Simulation summary

the (0 1 0) orthorhombic TiVO4 surface (Imm2, #44) (5.6-Å-thick slab) was studied in LDA+U, where its maximum spin magnetic moment on a single atom equals 0.755 Bohr magnetons. Sulfur replacing nitrogen (SN) in orthorhombic Na5MoNO4 (Cmcm, #63) (1/4 substitution) was studied in LDA (remark: doubtful: differences from other cells or methods may come from unequal k-meshes, smearings or other settings), where its maximum spin magnetic moment on a single atom equals 0.754 Bohr magnetons.